La/W co-substituted rutile TiO2 (2 La and 1 W per 8 f.u., each replacing one Ti), lowest-energy arrangement identified, zero stress, space group P1, ideal rutile cell setting with a ≤ b | PBEsol on r2SCAN+rVV10 geometries (remark: not checked against measurements; the rutile cell is partly reconstructed) | mean Born dynamical charge of lanthanum in the a direction 4.51 e | mean La BEC along b 4.46 e | mean La Born charge Z* parallel to the c axis 5.00 e | mean Born dynamical charge of titanium in the a direction 4.90 e | mean Ti BEC along b 4.72 e | mean Ti Born charge Z* parallel to the c axis 4.97 e
Ruddlesden-Popper-type Sr3Ti2O7 with 1 La and 1 Al substituting for Sr and Ti, respectively, per 2 formula units, lowest arrangement found, stress-free, space group Amm2, the ideal Ruddlesden-Popper cell's axes a ≤ b | PBEsol on r2SCAN+rVV10 geometries (remark: not checked against measurements) | mean Born dynamical charge of lanthanum in the a direction 3.91 e | mean La BEC along b 3.91 e | mean La Born charge Z* parallel to the c axis 4.84 e | mean Born dynamical charge of strontium in the a direction 2.46 e | mean Sr BEC along b 2.46 e | mean Sr Born charge Z* parallel to the c axis 2.62 e
perovskite LaScO3, (111) film at 0% biaxial strain, space group Pnma, pseudocubic axes a ≤ b ≤ c | PBEsol on r2SCAN+rVV10 geometries (remark: not checked against measurements; functionals give different space groups) | mean Born dynamical charge of lanthanum in the a direction 3.96 e | mean La BEC along b 4.31 e | mean La Born charge Z* parallel to the c axis 4.31 e | mean Born dynamical charge of scandium in the a direction 4.05 e | mean Sc BEC along b 4.06 e | mean Sc Born charge Z* parallel to the c axis 4.06 e